First-principles data

Compound; Space group; Case; Theory; Remark; Result
B4 ZnO; -; Cr on the Zn site, charge +2, spin 1, about C3v symmetry, nucleus: Cr with 4 O at 1.78 to 1.79 Å, part of the defect and with the most spin; HSE06; "transition-metal guests' couplings missed their lab check; the orbital term is left out, and may be large"; "isotropic ⁵³Cr hyperfine coupling a 22.9 MHz; axial ⁵³Cr hyperfine coupling b (A∥ = a + 2b) -1.51 MHz"
zinc-blende GaSb; F-43m; interstitial H; r²SCAN+rVV10; -; "distance from the H atom to its nearest neighbour, Sb (charge +1) 1.74 Å; distance from the H atom to its nearest neighbour, Ga (charge -1) 1.63 Å"
fluorinated rutile SnO2(110), with 9.3 F per nm²; -; reaction Sn* + F* + SiH4(g) → SnH* + SiH3F(g) at a top Sn atom (originally bonded to 5 O and 1 F), 1.29 nm² cell; rev-vdW-DF2//r²SCAN+rVV10; "not checked against measurements; a state may be metastable; sensitive to the slab's thickness"; reaction energy of the ligand's uptake -0.77 eV
hydrogenated amorphous carbon (a-C:H) with 36% H (modelled as C96H54); -; reaction C=C + HF → C(F)-CH of one molecule with one C=C bond, at one 1.35 Å bond picked as typical, with the attacked C bonded to 3 C, and the double bond's other C to 1 H and 2 C at angles of 120° and 124° to the bond; r²SCAN on r²SCAN+rVV10 geometries; "not checked against measurements; the glass is a bond-switching model"; energy of the molecule beside the bond before it reacts (relative to the free gas and the empty glass) -0.27 eV
parallel-stacked bilayer BN (Ab Bc registry); -; under 1 GPa of vertical compressive stress, atomic planes lettered upward, capitals mark anions; rev-vdW-DF2; "not checked against measurements; sensitive to the choice of valence shells"; interlayer spacing between the facing atomic planes 3.197 Å
Nb; Im-3m; O trapped at a vacancy, vacancies in equilibrium, under 1 bar each of H2O and H2, if no compound forms; r2SCAN; not checked against measurements; log10 of the solubility in O atoms per host atom (100 °C) -2.1
H-elimination step cyclo[CH(O)CHCHCHCHCH]* → cyclo[CCHCH(O)CHCHCH]* + H* on an Ru(0001) slab; -; -; r²SCAN+rVV10//rev-vdW-DF2; the same calculation in rev-vdW-DF2 missed its lab check; activation barrier from the adsorbed reactant 0.87 eV
H2 surface species on a NiSi2(111) slab with silicon termination; -; -; r²SCAN+rVV10//rev-vdW-DF2; the same calculation in rev-vdW-DF2 missed its lab check; adsorption energy (negative if bound) -0.04 eV
thermal atomic layer deposition of Rh on Rh(211) using [RhCl(CO)2]2 and H2; -; doses: 10 Pa for 2 s then 100 Pa for 10 s, with 5 s purges; a mean-field microkinetic model on r²SCAN+rVV10//rev-vdW-DF2 (worse than guessing on published processes); "this model missed its lab check; every site acts as a step edge in the model; the model has no sink for the precursor's carbon, so any that stays limits growth; the slab's lower magnetic state isn't used"; lowest temperature of the ALD window (scanned from 50 to 400 °C) 50 °C
gas-phase reaction [CdF2]2 → 2 CdF2; -; -; CCSD(T)//PBE0-D3(BJ); not checked against measurements; dissociation enthalpy at 298 K 138.0 kJ/mol
B + Sr system (two neutral atoms in free space); -; lowest state found, E(AB) − E(A) − E(B); scalar-relativistic MP2; not checked against measurements; "interaction energy (0.4 Å apart) 827.8 eV; interaction energy (0.45 Å apart) 601.8 eV; interaction energy (0.5 Å apart) 448.3 eV; interaction energy (0.6 Å apart) 266.2 eV; interaction energy (0.7 Å apart) 168.0 eV; interaction energy (0.8 Å apart) 107.7 eV"
the aqueous cleavage of the Si-Sn bond of Si(OH)3-SnH3 (a cluster model of SiGeSn) by HF; -; 3 further explicit waters, etchant at 1 mol/L, associative path; ωB97M-V/SMD//B3LYP-D4; this method missed its lab check; "Gibbs energy of the reactant complex relative to the separated reactants (25 °C) 19.8 kJ/mol; Gibbs energy of the first transition state relative to the separated reactants (Si-F forms and H transfer, 25 °C) 52.9 kJ/mol; Gibbs energy of the first intermediate relative to the separated reactants (adduct, 25 °C) 37.3 kJ/mol; Gibbs energy of the second transition state relative to the separated reactants (Si-Sn breaks, 25 °C) 39.8 kJ/mol; Gibbs energy of the second intermediate relative to the separated reactants (with the bond broken and a new group on the center, 25 °C) 5.6 kJ/mol; Gibbs energy of the third transition state relative to the separated reactants (H transfer, 25 °C) 9.5 kJ/mol"
amorphous indium gallium zinc oxide (In:Ga:Zn = 2:3:1 in atomic ratio) with interstitial fluorine; -; fluoride site at q = -1, bond lengths F–Ga 2.08 Å and F–In 2.12 Å, E_F at the CBM, referenced to ½F2; HISS; "a learned potential made the glass; not checked against measurements; one site in one model"; formation energy (charge -1) -4.20 eV
a-SiO2 with 4.1 F/nm²; -; reaction MoCl5 → MoCl4* + Cl*, slab cell with a surface area of 1.45 nm²; r²SCAN+rVV10; "this method missed its lab check on barriers; one patch of a glass that a learned potential made; the slab has a lower form"; "activation barrier (from the adsorbed state) 2.69 eV; transition-state energy (relative to the separated reactants) 2.02 eV"
an isolated pair of neutral C and Rb atoms; -; lowest electronic state found, relative to the separate atoms; scalar-relativistic ωB97M-V; not checked against measurements; "interaction energy (0.9 Å apart) 72.45 eV; interaction energy (1 Å apart) 44.87 eV; interaction energy (1.1 Å apart) 27.96 eV; interaction energy (1.2 Å apart) 17.65 eV; interaction energy (1.3 Å apart) 11.35 eV; interaction energy (1.4 Å apart) 7.425 eV"
amorphous Ga-Zn-O with Ga:Zn = 2:1; -; "O atom (bonded to 1 Ga and 2 Zn; 3.73 Å from the defect) at interstitial H (charge +1; as a hydroxyl; nearest metals Zn at 2.3 Å, Ga at 2.4 Å, Zn at 2.6 Å, Zn at 2.8 Å and Ga at 3.1 Å)"; HSE06 on r²SCAN geometries; "such values missed their lab check; a learned potential made the glass"; quadrupole coupling C_Q of ¹⁷O 5.28 MHz
cubic SrTiO3; -; S on the O site, each chemical potential set to the energy per atom of the pure element; HSE06; not checked against measurements; "formation energy with Fermi level in mid gap 4.31 eV; most stable charge with Fermi level in mid gap 0.00 e; formation energy with Fermi level at valence band top (charge +4) -2.20 eV; formation energy with Fermi level at valence band top (charge 0) 4.31 eV"
monoclinic HfO2; -; Hf vacancy, charge -1, spin 1/2, about C1 symmetry, nucleus: Hf with 7 O at 2.04 to 2.36 Å, 3.3 Å from the atom with the most spin; HSE06; "the state is in doubt; the isotropic part lacks core polarization"; "isotropic ¹⁷⁷Hf hyperfine coupling a -3.73 MHz; axial ¹⁷⁷Hf hyperfine coupling b (A∥ = a + 2b) 0.15 MHz"
NbN; P-6m2; H in an interstitial position, most favorable position, H surrounded by 3 Nb and 6 N atoms; r2SCAN; -; "vibrational energy ħω of H in the fixed host (lowest of three modes) 87 meV; vibrational energy ħω of H in the fixed host (middle of three modes) 249 meV; vibrational energy ħω of H in the fixed host (highest of three modes) 249 meV"
aqueous reaction H3PO4 + Zn(OH)(OSn(OH)3)(H2O)2 → Sn(OH)3(OP(O)(OH)2) + Zn(OH)2(H2O)2; -; in pure water, 1 M undissociated molecules, continuum solvation only; LC-ωPBE-D3(BJ)/SMD//B3LYP-D4; checked against only a few measurements; Gibbs energy of reaction at 25 °C -7.8 kJ/mol
Ti adatom defect in free-standing monolayer WTe2 (2H phase); -; -; HSE06; "the same atoms are lower as another defect; such sites, shapes and spins missed their lab check"; "height of the Ti atom above the sheet's outer atomic plane (charge +1) 1.90 Å; Bader charge of the Ti atom (charge +1) 0.90 e; net spin moment (charge 0) 0.0 μB; distance from the Ti atom to its nearest neighbour, Te (charge 0) 2.50 Å; Bader charge of the Ti atom (charge 0) 1.25 e"
amorphous Al2O3 bearing 7.2 OH groups per square nanometer; -; "C atom (in a molecule with no bond to the surface; bonded to 3 H and Si; C-Si 1.86 Å; one of 2 alike) of intact adsorbed SiMe3Cl, coverage = 0.90/nm2"; HSE06 ΔSCF on r²SCAN+rVV10 geometries; "its lab check passed, but had no case like this; one small patch, and a learned potential made the glass; the surface is metastable, as it has a lower form; at best metastable, as a reacted form is lower"; core-level C 1s binding energy (from the vacuum level of the adsorbate-free surface, calibrated to one measured line) 289.29 eV
16-formula-unit anatase TiO2 cell containing 1 substitutional Ca_Ti and 2 interstitial H_i; -; lowest-energy configuration found, zero stress, space group C2, axes of the ideal anatase cell with a ≤ b; PBEsol; the same calculation in PBEsol on the r2SCAN+rVV10 structure missed its lab check; "optical permittivity along a 6.30; optical permittivity along b 6.30; optical permittivity along c 5.88"
the first intermediate in the aqueous cleavage of the Si-N bond of Si(OSi(OH)3)(OH)2-NHSiH3 (a cluster model of nitride with silica on it) by F⁻; -; "3 further explicit waters, etchant at 1 mol/L, associative path; at this point: adduct"; ωB97M-V/SMD//B3LYP-D4; -; "Si-N Wiberg bond order (bond to the leaving group) 0.75; intrinsic atomic orbital charge on the central Si 1.86 e; intrinsic atomic orbital charge on the leaving N -1.19 e; Si-F Wiberg bond order (new bond) 0.43"